DFT results

r²SCAN on r²SCAN+rVV10 geometries predicts that one He atom in SiO$_{2}$ glass of ordinary density modelled by the bond-switching method (one amorphous cell, at its Si8O8 ring bottleneck, nearest atom 2.12 Å from the center in the gas-free matrix, minimum penetrant–matrix distance He–O 2.34 Å) (remark: the same calculation in r2SCAN+rVV10 missed its lab check on average over such films; the glass is a bond-switching model) has a barrier to permeation (highest point of the easiest path through the glass, relative to the free gas) of 0.25 eV and a barrier to diffusion (highest point of the easiest path through the glass, relative to the lowest site) of 0.25 eV.